First-principles data

FePt3 (space group Cmmm) by DFT-r2SCAN -> logarithmic volume derivative of the magnetic moment 0.48, incompressibility K 243 GPa
NaMn5Cl12 (space group C2/m) by r2SCAN+U+rVV10 -> average electron effective mass 5.50 m_e
Ti3ZnC (space group C2/m) by DFT-r2SCAN -> bare intraband plasma frequency ħω_p 2.11 eV, smallest principal value of unscreened ħω_p 1.79 eV, lowest plasmon energy 16.42 eV, solar absorptance of an opaque sample 47 %, luminous transmittance T_lum for a 10 nm thin film 26 %, width of the photon-energy range with hyperbolic dispersion 0.00 eV
Cd(NH3)2Br2 (space group C2/m) by r2SCAN+rVV10 -> ⟨q_Bader⟩(Cd) 1.16 e, ⟨q_Bader⟩(N) -1.16 e, ⟨q_Bader⟩(H) 0.42 e, ⟨q_Bader⟩(Br) -0.68 e
AsTeSe2 (space group P1) by r2SCAN+rVV10 -> hydrostatic pressure coefficient of the energy gap 48.2 meV/GPa, calculated hydrostatic deformation potential of the gap (dE_g/dlnV) -0.35 eV, incompressibility K 7.3 GPa
Nb2VRu3 (space group Pmma) by DFT-r2SCAN -> mean atoms-in-molecules (AIM) basin volume for Nb 13.2 Å^3, mean atoms-in-molecules (AIM) basin volume for V 9.4 Å^3, mean atoms-in-molecules (AIM) basin volume for Ru 18.0 Å^3
La2US5 (space group Pnma) by DFT-r2SCAN -> V/N 23.6 Å^3/atom
(NH4)2CrF5·6H2O (space group P-3c1) by DFT-HSE06 -> calculated VBM–CBM gap 6.00 eV
Pd3In2P (space group Cmcm) by DFT-r2SCAN -> volume-normalised absorption cross-section of a small spherical particle in water over 400–700 nm 19 μm²/μm³, volume-normalised absorption cross-section of a small spherical particle in water over 700–1350 nm 6.3 μm²/μm³
C9H9Br3N2O3 (space group P-1) by r2SCAN+rVV10 -> bulk modulus divided by modulus of rigidity 2.19, longitudinal sound velocity v_L 3.06 km s⁻¹, transverse elastic wave velocity v_t 1.63 km s⁻¹, mean acoustic wave velocity 1.82 km s⁻¹, Debye temperature θ_D 238 K, amorphous limit of the lattice thermal conductivity 0.68 W/m·K
ScMg2Ga6 (space group P6/mmm) by DFT-r2SCAN -> V/N 17.8 Å^3/atom
Pd2CuSn (space group Pmma) by DFT-r2SCAN -> ⟨q_Bader⟩(Pd) -0.39 e, ⟨q_Bader⟩(Cu) 0.10 e, ⟨q_Bader⟩(Sn) 0.69 e
CaRhSn2 (space group Cmcm) by DFT-r2SCAN -> lightness (L*) 72, redness (a*) 0.00, b* 0.00, C*_ab 1
MnFe3B4 (space group Pmm2) by DFT-r2SCAN -> J_s 1.47 T, spin polarization at E_F -36 %
EuLuAgTe3 (space group Cmcm) by r2SCAN+rVV10 -> average electron effective mass 0.66 m_e
NiRh2Zn3 (space group P-3m1) by DFT-r2SCAN -> modulus of rigidity 74.2 GPa, Young's modulus 197 GPa, Poisson's ratio 0.32, crystallographic density D_x 9.98 g/cm3, incompressibility K 187 GPa, universal anisotropy 1.3